According to r²SCAN with HSE06's shift, amorphous Hf0.77La0.18Ba0.05Ox (remark: a learned potential made the glass) has a computed Tauc optical gap of 5.43 eV and a refractive index at 633 nm of 2.053.

At the DFT (r2SCAN) level, amorphous cobalt-phosphorus (75 at.% Co and 25 at.% P) (remark: a learned potential made the glass) shows a volumetric mass density of 7.927 g/cm^3, an average coordination number of 11.8, an average bond length of 2.464 angstrom and a ΔE_f of -0.163 eV per atom.

At the DFT (r2SCAN) level, amorphous As0.38S0.33Se0.29 (remark: a learned potential made the glass) shows a static dielectric constant of 9.41.

At the r²SCAN with HSE06's shift level, amorphous Se0.75Ge0.16Sb0.09 (remark: a learned potential made the glass) shows a refractive index at 1550 nm of 2.658.

At the r²SCAN+rVV10 level, amorphous silicon yttrium oxynitride (Si0.83Y0.17O0.539N0.917) (remark: a learned potential made the glass) shows a volumetric mass density of 3.320 g/cm^3, a Young's modulus of 169 GPa, an average cation coordination number of 4.41, an average bond length of 1.882 angstrom and a ΔE_f of -1.88 eV per atom.

According to DFT (r2SCAN), amorphous Co0.87Hf0.07B0.06 (remark: a learned potential made the glass) has a volumetric mass density of 9.487 g/cm^3, an average coordination number of 12.4, an average bond length of 2.517 angstrom and a ΔE_f of 0.0247 eV per atom.

According to DFT (r2SCAN), amorphous Al0.405Si0.345Sr0.15Ti0.1Ox (remark: a learned potential made the glass) has a computed band gap (tail states included) of 3.54 eV.

According to r²SCAN+rVV10, amorphous C50Si43O7 at 2.719 g/cm³ (remark: a learned potential made the glass) has a Young's modulus of 253 GPa, an average bond length of 1.865 angstrom, a ΔE_f of -0.0155 eV per atom and a pressure of -7.3 GPa.

According to r²SCAN with HSE06's shift, amorphous Se0.45Te0.3Ge0.2As0.05 (remark: a learned potential made the glass) has a refractive index at 1550 nm of 3.043.

At the DFT (r2SCAN) level, amorphous Si79Zr21 oxynitride with 40% N (remark: a learned potential made the glass) shows a static dielectric constant of 8.56.

At the r²SCAN+rVV10 level, amorphous Se0.52Ge0.32As0.16 (remark: a learned potential made the glass) shows a volumetric mass density of 4.491 g/cm^3, a Young's modulus of 21.0 GPa, an average coordination number of 2.80, an average bond length of 2.423 angstrom and a ΔE_f of -0.127 eV per atom.

At the r²SCAN+rVV10 level, amorphous boron aluminum calcium oxynitride (B0.5Al0.36Ca0.14O0.572N0.572) (remark: a learned potential made the glass) shows an average bond length of 1.804 angstrom and a ΔE_f of -2.00 eV per atom.

At the r²SCAN with HSE06's shift level, amorphous Si0.43Y0.26Zr0.24B0.07Ox (remark: a learned potential made the glass) shows a computed Tauc optical gap of 5.60 eV and a refractive index at 633 nm of 1.805.

According to DFT (r2SCAN), amorphous As50Sb16Te34 (remark: a learned potential made the glass) has a static dielectric constant of 29.0.

At the DFT (r2SCAN) level, amorphous Ni0.61Au0.22B0.17 (remark: a learned potential made the glass) shows a volumetric mass density of 11.61 g/cm^3, an average coordination number of 11.5, an average bond length of 2.482 angstrom and a ΔE_f of 0.0202 eV per atom.

According to r²SCAN with HSE06's shift, amorphous Si0.5Ba0.25Zr0.25Ox (remark: a learned potential made the glass) has a computed Tauc optical gap of 5.71 eV and a refractive index at 633 nm of 1.718.